Calculated properties

Calculations on bis(cyclopentadienyl)cobalt adsorbed on a full inhibitor layer of bis(dimethylamino)dimethylsilane (bound by SiMe2(NMe2)2 → SiC6H17N2* + ½ H2; 1.9 per nm²) on clean Ru(0001) (simulation cell cross-section 1.57 nm²) with r²SCAN+rVV10 yield a minimum distance between hydrogen atoms of the molecule and hydrogen atoms of the inhibitors of 2.22 Å, a Co height of the precursor above the pristine layer's top heavy atom of 1.3 Å and a q<sub>Bader</sub> of the adsorbed molecule of 0.02 e.
Calculations on bis(acetylacetonato)dicarbonylruthenium adsorbed on a full inhibitor layer of aniline (bound by aniline → C6H6N* + ½ H2; 5.4 per nm²) on bare Cu(111) (1.48 nm² cell) with r²SCAN+rVV10 yield a minimum distance between hydrogen atoms of the molecule and hydrogen atoms of the inhibitors of 2.20 Å, a Ru height of the precursor above the pristine layer's top heavy atom of 4.4 Å and a q<sub>Bader</sub> of the adsorbed molecule of -0.01 e.
With r²SCAN+rVV10, we obtain for tricarbonyl(cycloheptatriene)molybdenum adsorbed on a full inhibitor layer of ethanol (bound by EtOH → C2H5O* + ½ H2; 6.7 per nm²), less one molecule per cell, on clean TiN(100) (simulation cell cross-section 1.78 nm²) a minimum distance between hydrogen atoms of the molecule and hydrogen atoms of the inhibitors of 2.05 Å, a Mo height of the precursor above the pristine layer's top heavy atom of 2.4 Å and a q<sub>Bader</sub> of the adsorbed molecule of -0.01 e.
Calculations on bis(N,N'-diisopropylacetamidinato)manganese adsorbed on a full inhibitor layer of (dimethylamino)trimethylsilane (bound by SiMe3(NMe2) + H* → SiC3H9* + C2H7N; 2.8 per nm²), less one molecule per cell, on amorphous SiO<sub>2</sub> with 4.1 OH/nm² (simulation cell cross-section 1.45 nm²) with r²SCAN+rVV10 (remark: crowded by its periodic images; one patch of a glass that a learned potential made; the slab has a lower form) yield a minimum distance between hydrogen atoms of the molecule and hydrogen atoms of the inhibitors of 2.22 Å, a Mn height of the precursor above the pristine layer's top heavy atom of 2.1 Å and a q<sub>Bader</sub> of the adsorbed molecule of 0.00 e.
Calculations on dimethylbis(methylcyclopentadienyl)hafnium adsorbed on a full inhibitor layer of butanethiol (bound by BuSH → C4H9S* + ½ H2; 6.1 per nm²) on bare W(110) (1.48 nm² cell) with r²SCAN+rVV10 yield a minimum distance between hydrogen atoms of the molecule and hydrogen atoms of the inhibitors of 2.26 Å, a Hf height of the precursor above the pristine layer's top heavy atom of 4.1 Å and a q<sub>Bader</sub> of the adsorbed molecule of 0.00 e.